Crystal; Symmetry; Theory; Remark; Formation energy from the elements [eV/atom]
RuCdAs₂; #160; DFT-PBE; doubtful: it includes the strain energy of another functional's geometry; 0.22
LaSb₂FeO₆; #146; DFT-PBE; doubtful: it includes the strain energy of another functional's geometry; -1.54